compound	symmetry	system	theory	remark	eigenvalue of A(²⁹Si) closest to zero [MHz]	²⁹Si hyperfine parameter A2 (principal values ordered by magnitude) [MHz]	largest-magnitude principal component of A(²⁹Si) [MHz]
4H-SiC	P63mc	Be on Si's site, 4H polytype, charge 0, spin 1, on the hexagonal site of Si, about Cs symmetry, nucleus: Si with 4 C at 1.87 to 1.90 Å, 1.87 Å from the atom with the most spin, mean of 2 alike, the higher in isotropic coupling's size of 2 such	hybrid DFT (HSE06)	the isotropic part lacks core polarization	11.0	13.7	14.5